{"formula": "ordered Ga0.5Al0.5F3", "sg": "R-3, rhombohedral", "case": "(11-26) slab", "xc": "r²SCAN", "specific surface energy [J/m2]": 1.02}
{"formula": "HgNH2Br", "sg": "Pmma, orthorhombic", "xc": "rev-vdW-DF2", "ρ [g/cm^3]": 5.91, "energy relative to competing phases [meV per atom]": 130}